We ran r2SCAN+rVV10 on the band of the Si-O stretch of OH bonded to Si (one mode per cell) at the reacting site after the step O-HfCl(OH)2* + H2O → O-Hf(OH)3* + HCl (earlier: HfCl4 binds at O-H and loses Cl as HCl, then H2O replaces the grafted group's Cl with OH, releasing HCl (twice)) on (101) surface of α-cristobalite SiO2 with 4.9 Q³ silanols/nm² (1.6 nm² cell) (remark: not checked against measurements; the product may have lower forms) and found that its infrared intensity (per cell, field normal to the surface) is 58 km/mol.
When the band of the free N-H stretch of hydrogen-bonded NH2 bonded to Hf and Si (one mode per cell) at the reacting site after the step N-HfCl2(NH2)* + NH3 → N-HfCl(NH2)2* + HCl (earlier: HfCl4 binds at N-H and loses Cl as HCl, then NH3 replaces the grafted group's Cl with NH2, releasing HCl) on (0001)-oriented β-Si3N4 with 6.0 NH2 and 6.0 NH surface species per nm² (1.5 nm² cell) is calculated with DFT-PBEsol (remark: not checked against measurements; the product may have lower forms), the infrared intensity (per cell, field normal to the surface) is 8.9 km/mol.